First-principles data

* CGe (Imm2, #44), 2D slab, 1 layer: vdW-DF-cx (remark: doubtful: it includes the strain energy of another functional's geometry) formation energy 0.83 eV atom⁻¹
* GeS (R3m, #160), neutral Ge monovacancy, 32-atom cell, Ge-rich: GGA-PBEsol (remark: doubtful) defect formation energy 0.56 eV
* Al2B4N3P3 (Cm, #8): GGA-PBEsol formation energy -0.52 eV atom⁻¹
* (100) SiTi surface (Cmmm, #65), 16.3 Å film: GGA-PBEsol surface energy γ 1.73 J m-2
* ordered Cd0.25Zn0.75O (P3m1, #156), neutral Cd monovacancy, 32-atom cell: GGA-PBE (remark: doubtful: the moment doesn't fit the electron count, so bands are partly filled on this k-mesh) total magnetic moment per cell 1.81 Bohr magnetons, highest spin moment of any atom 0.367 Bohr magnetons
* BiSb7Te12 (R3m, #160), 2D slab, 2 layers: RPBE+D3 IP 4.55 eV
* CoNiSi (F-43m), neutral Ni-on-Co antisite, 24-atom cell: PW91 N(E) within ~0.4 eV of EF 1.204 states/eV per atom, spin polarization near the Fermi level -52.66 %, total magnetic moment per cell 11.1 Bohr magnetons, highest spin moment of any atom 1.400 Bohr magnetons
* CdO6Zn5 (R3, #146), neutral Zn monovacancy (site 1 of 3), 24-atom cell, from the pure elements: GGA-PBEsol defect formation energy 5.49 eV
* (010) GeMoSi surface (Cmmm, #65), 16.2 Å film: GGA-PBE surface energy γ 1.64 J m-2
* MnSe (C2/m, #12), neutral Se-on-Mn antisite defect, under +2% of biaxial strain in the (11-20) plane, 36-atom cell: GGA-PBEsol average outward movement of the atoms coordinating the defect site 0.165 Å, maximum host-atom displacement 0.215 Å
* (0001) Fe2S3 surface (R-3c, #167), 7.0 Å film: GGA-PBE (remark: doubtful) electron work function 5.97 eV
* LaO6Sc2Y (R3, #146): SevenNet-0 (machine-learned potential) Voigt–Reuss–Hill shear modulus 54.69 GPa, E_VRH 141.7 GPa, elastic stiffness constant C11 243.0 GPa, elastic stiffness constant C12 110.2 GPa, elastic stiffness constant C13 55.29 GPa, elastic stiffness constant C33 157.1 GPa
* (100) O2Zr surface (P42/nmc, #137), 3.6 Å film: LAK E_vac − E_CBM 2.33 eV; vs measured: O2Zr (phase not stated): electron affinity 2.07 eV
* (11-20) ilmenite-type MgO3Ti surface, 7.6 Å film: GGA-PBEsol E_vac − E_CBM 4.02 eV
* (110) InSb-I surface, 11.7 Å film: GGA-PBEsol (remark: doubtful: it includes the strain energy of another functional's geometry) surface energy γ 0.48 J m-2
* LuN (Fm-3m), (001) surface, 7.1 Å film: SevenNet-l3i5 (machine-learned potential) surface energy γ 1.17 J m-2
* rocksalt PbS, S-site As, 1 in 16: mBJ calculated widest DOS gap near the Fermi level EF 0.876 eV, calculated ε(lowest unoccupied) − ε(highest occupied) 0.000 eV; vs measured: undoped PbS (Fm-3m): band gap 0.41 eV (direct)
* CInNbSc (P63mc, #186): GGA-PBE lowest optical-branch frequency at the BZ center (negative for an imaginary mode) 60.00 1/cm
* Cu2ScZr (P4/mmm, #123), neutral Sc monovacancy, 32-atom cell, from the pure elements: PET-OMat-S (machine-learned potential) defect formation energy 2.19 eV
* (100) LaP4Y3 surface (I4/mmm, #139), 8.7 Å film: MACE-MPA-0 (machine-learned potential) surface energy γ 0.75 J m-2
* (100) ordered PdGe0.5Si0.5 surface (Pmn21, #31), 3.5 Å film: MACE-MPA-0 (machine-learned potential) surface energy γ 0.93 J m-2
* Al2AsGa2P3 (Amm2, #38): r²SCAN elastic-constant Debye temperature TD 455.2 K
* SrCuSb (P63/mmc): GGA-PBEsol N(E) within ~0.4 eV of EF 0.136 states/eV per atom
* Mg3S2Te (P31m, #157): GGA-PBEsol average electron effective mass 0.24 m₀